Computed values

Compound & Symmetry & System & Method & Remark & Cell spin magnetic moment [μB] \\
\hline
Al$_{6}$P$_{2}$AsSb$_{3}$ & Pmm2 & $\mathrm{Ru_{Al}}$ center (site 5 of 6), 1 in 24 & DFT-PBE & doubtful & 1 \\